When P in an interstitial position in ordered ZnSe0.25S0.75 (space group P-43m) (alloy with ordered site occupancies) is calculated with r2SCAN meta-GGA, the shortest P–S separation, defect charge +3 is 2.13 Å, the shortest P–S separation, defect charge +2 is 2.09 Å, the shortest P–S separation, defect charge 0 is 2.02 Å and the shortest P–S separation, defect charge -1 is 2.09 Å.